DFT results

When monoclinic ZrTiN (space group C2/m) is calculated with r²SCAN+rVV10, the density of states within about 0.2 eV of the Fermi level is 0.764 states/eV per atom.